First-principles data

| Crystal | Symmetry | System | Theory | Remark | E_form [eV/atom] | experiment |
|---|---|---|---|---|---|---|
| CsTlIF2 | Imm2 | - | DFT (PBEsol) | doubtful: it includes the strain energy of another functional's geometry | -1.78 | - |
| Au3Cu3Sn2 intermetallic | Pm | - | TPSS | doubtful: it includes the strain energy of another functional's geometry | -0.03 | - |
| ScTaPd2Ga2 intermetallic | Pmc21 | - | MACE-MPA-0 (machine-learned potential) | - | -0.59 | - |
| La2YCu3O6 (lanthanum yttrium copper oxide) | C2/m | - | DFT (PBEsol) | - | -2.35 | - |
| Co3Pd | P-3m1 | - | DFT (PBEsol) | - | 0.09 | - |
| W3GeSi5 | Cm | - | DFT-LDA | - | -0.35 | - |
| PtPdSi2 (platinum palladium silicide) | Pmn21 | - | DFT (PBEsol) | - | -0.67 | - |
| ZrO2 | C2/m | - | r2SCAN meta-GGA | doubtful: it includes the strain energy of another functional's geometry | -3.71 | ZrO2 (baddeleyite, P21/c): formation enthalpy -1100.6 kJ/mol (298 K) |
| InBNSb | R3m | - | revPBE+D3 | doubtful: it includes the strain energy of another functional's geometry | 0.12 | - |
| HfVS4 (hafnium vanadium sulfide) | P21/c | - | r2SCAN meta-GGA | doubtful: it includes the strain energy of another functional's geometry | -1.27 | - |
| HfSeTe | P3m1 | - | DFT (PBE) | doubtful: it includes the strain energy of another functional's geometry | -1.06 | - |
| Sr2ZrPbO6 | P4/mmm | - | revPBE | doubtful: it includes the strain energy of another functional's geometry | -2.27 | - |
| Ba3HfTi2O9 (barium hafnium titanium oxide) | Amm2 | - | LAK | doubtful: it includes the strain energy of another functional's geometry | -3.55 | - |
| Mn6GaAgN2 (manganese gallium silver nitride) | Fm-3m | - | DFT-LDA | - | -0.31 | - |
| TiSeTe | - | 2D sheet | DFT (PBEsol) | - | -0.80 | - |
| Pd3Mg3Al2 intermetallic | Pmm2 | - | PET-OMat-S (machine-learned potential) | - | -0.48 | - |